DFT results

ZrV3C4 (R-3m) | HSE06 (remark: doubtful: it includes the strain energy of another functional's geometry) | formation enthalpy: -0.6 eV/atom
scandium hafnium zirconium nitride (Sc3Hf2ZrN6) (C2/m), (010) surface plane, film thickness 14.3 Å | HSE06 | calculated band gap E_g: 0.0 eV
ordered Mg0.5Cd0.5S0.5Se0.5 (Pmn21), (100) surface plane, film thickness 8.3 Å | HSE06 | calculated minimum direct band gap: 3.261 eV
wurtzite MgS, (11-20) surface plane, film thickness 10.1 Å | r2SCAN | calculated minimum direct band gap: 4.074 eV
ZrRuAl (Cmcm), (100) surface, 4.1 Å film | r2SCAN | average nearest-neighbour interatomic distance: 2.464 Å | slab thickness between the outermost nuclei: 2.365 Å | closest atom–atom distance: 2.440 Å
yttrium scandium nitride (YScN2) (C2/m), neutral Y on the Sc site (site 2 of 2), 32-atom supercell, elemental reference states | HSE06 (remark: doubtful: it includes the strain energy of another functional's geometry) | ΔE_f: 0.5 eV
Y2PdCu3Ga4 intermetallic (P-4m2), neutral vacant Ga site (site 3 of 3), 30-atom supercell, elemental reference states | PBEsol | ΔE_f: 1.7 eV
Sc4Pd2AgIn intermetallic (R-3m), (10-10) surface plane, film thickness 6.8 Å | N12 (remark: doubtful: it includes the strain energy of another functional's geometry) | γ_surf: 1.4 J/m^2
Y5Zn (P4/mmm) | PBEsol | cell volume per atom: 28 A^3/atom
rubidium copper tantalum selenide (Rb2CuTaSe4) (P-1), Cd substitutional on Cu, 1 of 4 replaced | r2SCAN | lattice parameter a: 5.825 Å | cell parameter along the b axis: 7.676 Å | lattice parameter c: 12.78 Å | ⟨d⟩ from the doped site to its 4 NNs: 2.662 Å | change in average atomic volume: 2.105 %
Rh3CuGa4 intermetallic (I4/mmm) | PBEsol | stiffness matrix element C33: 208.9 GPa | stiffness matrix element C44: 79.58 GPa | ν_H: 0.346 | aggregate compressional wave velocity V_P: 5.081 km/s | isotropic aggregate V_S: 2.463 km/s | Debye temperature from elastic constants: 346.3 K
Au2Ag7 intermetallic (P-31m) | PBEsol | formation enthalpy: 0.0 eV/atom
IrZnGa4 intermetallic (I4/mcm), neutral H in an interstitial position, supercell of 24 atoms | PBEsol | density of states within about 0.4 eV of the Fermi energy: 0.368 states/eV per atom
tantalum molybdenum nitride (TaMo2N3) (P-31m), (10-10) surface plane, film thickness 8.6 Å | r2SCAN | work function Φ: 3.8 eV
Y6Ni6AlGa2 intermetallic (Immm) | PBEsol | formation enthalpy: -0.6 eV/atom
Ti2ZnAl3 intermetallic (P63/mmc), (10-10) surface plane, film thickness 8.9 Å | PBEsol+DMFT | calculated band gap E_g: 0.0 eV
La2Sc (R32), K substituting for La (next to 6 La and 6 Sc), 1 in 16 | HSE06 | ΔE_sub: 1.6 eV
BiY8Te4Se3 (R-3m), P substitutional on Se, 1 of 6 replaced | r2SCAN | ΔE_sub: -0.3 eV
ordered CaBr1.5Cl0.5 (Pm), Bi substitutional on Ca (next to 5 Br and 1 Cl), 1 of 8 replaced | r2SCAN | ΔE_sub: 6.1 eV
La2Ir3ZnGe4 (C222), neutral La vacancy, 30-atom cell | vdW-DF-C09 | density of states within about 0.4 eV of the Fermi energy: 0.534 states/eV per atom
zirconium indium nitride (Zr2InN) (Cmcm), (001) surface plane, film thickness 6.9 Å | r2SCAN | work function Φ: 3.5 eV
anatase-type SnO2, neutral vacant Sn site, supercell of 30 atoms | r2SCAN | total magnetic moment per cell: 4 μB | highest spin moment of any atom: 0.686 μB
Heusler Co2MnGa (Fm-3m) | PBEsol+DMFT | maximum PM-phase persistent d-shell moment: 3.295 μB | largest instantaneous d-electron local moment: 3.506 μB
ScHf3Al8 intermetallic (P3m1), Pb substitutional on Al (site 3 of 4), 1 of 24 replaced | BLYP | density of states within about 0.4 eV of the Fermi energy: 0.410 states/eV per atom